Calculated properties

1. cubic perovskite calcium metastannate (Pm-3m): DFT (PBEsol) (remark: without LO-TO splitting) ω_max(Γ) 741 cm⁻¹